First-principles data

## Cu<sub>2</sub>Ni<sub>2</sub>MnGd (Cmmm, #65), (010) face
DFT (r2SCAN) results
surface energy per unit area: 1.7 J/m^2

## NbRu<sub>2</sub>Ge (Fm-3m, #225), (111) face
DFT-PBEsol results
surface energy per unit area: 1.7 J/m^2

## spinel cadmium indium selenide, (310) face
r²SCAN+rVV10 results
surface energy per unit area: 0.5 J/m^2

## AlNi<sub>4</sub>Si<sub>3</sub> (R3, #146), (01-12) face, non-spin-polarized
DFT (r2SCAN) results
surface energy per unit area: 1.5 J/m^2